crystal & space group & case & theory & remark & result \\
\hline
Pb4GeSn3 & Amm2 & -0.8% biaxial strain in the (010) plane & PET-MAD-S 1.6 (machine-learned potential) & - & lowest zone-center optical phonon frequency (negative if imaginary) 21.25 cm⁻¹ \\
BSe & R3m & - & LDA & - & cell volume per atom 15.8 Å³/atom \\
Be3ZnSe4 & P-43m & at 5 GPa & PBEsol & - & cell volume per atom 17.1 Å³/atom \\
Mg2C & Fm-3m & +3% biaxial strain parallel to (001), zero out-of-plane strain & r2SCAN+D4 & without LO-TO splitting & ω_max(Γ) 389 cm⁻¹ \\
La2NbAsO8 & I-4m2 & - & PBEsol & - & ⟨ε∞⟩ 3.865; directionally averaged long-wavelength refractive index 1.966; birefringence (ne − no) 0.167 \\
RbAuH2I4 & I222 & on the lattice of RbAgH2I4 & HISS & without LO-TO splitting & ω_max(Γ) 680 cm⁻¹ \\
TaRuCu & I4mm & - & PET-MAD-S 1.6 (machine-learned potential) & - & E_f -0.18 eV/atom \\
ZnMnP & P4/nmm & - & MACE-MPA-0 (machine-learned potential) & - & cell volume per atom 13.3 Å³/atom \\